Formula, Space group, Case, Method, Remark, Result
triclinic WTi₇Ca₃₂N₃₂, "P1, no. 1", -, r²SCANh, the magnetic order is undecided, largest atomic moment 0.05 μB; magnetisation 0.02 T
cubic InY₃O, "Pm3̄m, no. 221", (110) surface plane, r2SCAN, -, work function 3.10 eV
InSiS3, P-31m, -, r²SCAN+rVV10, -, volume 21.8 Å³ per atom
Ti3SiC2, P63/mmc, "face: (0 0 1), rich: C", r2SCAN, -, surface energy of the lowest termination of (001) at the C-rich limit 2.45 J/m²; work function of the lowest termination of (001) at the C-rich limit 5.05 eV
tetragonal ordered Cd₀.₂Zn₀.₈O, "I4̄m2, no. 119", (118) surface plane, r2SCAN, -, surface energy 1.19 J/m²
monoclinic WLa₂N₃, "C2/m, no. 12", -, r2SCAN, -, density 8.91 g/cm³; energy above competing phases 55 meV/atom; cohesive energy 6.33 eV/atom; states at Fermi level 0.43 per eV per atom
orthorhombic Sc₂S₃, "Fddd, no. 70", scandium-site vanadium, "the study of a defect (r²SCAN, along one configuration coordinate)", -, "width of the defect's emission band at half its height, at 300 K 0.34 eV; defect's Huang-Rhys factor 9.6"
rhombohedral Fe₉Sc₂Th, "R3̄m, no. 166", (112̄3) surface plane, r2SCAN, -, surface energy 2.10 J/m²
triclinic Hf₇BaAsO₁₆, "P1, no. 1", -, r2SCAN, -, bulk modulus 170 GPa
NiGa7Si8O28, P1, -, PBE0, -, formation energy -2.39 eV per atom
orthorhombic Ru₂Ta, "Pnma, no. 62", (010) surface plane, r2SCAN, -, surface energy 2.95 J/m²
tetragonal Al₄CON₂, "I4̄2m, no. 121", -, G0W0@r²SCAN, -, theoretical least direct gap by G0W0 with spin-orbit coupling 4.25 eV; theoretical excess of the least direct gap over the band gap by G0W0 with spin-orbit coupling 0.56 eV